Computed values

PBEsol gives monoclinic Co6Ga2Al4ZnIn (space group C2/m, no. 12) a V/N of 13 Å³/atom.
r2SCAN gives TiV5Mo2 (space group I4/mmm) a mean density of states in a window of roughly ±0.4 eV centred on EF of 1.389 states/eV per atom.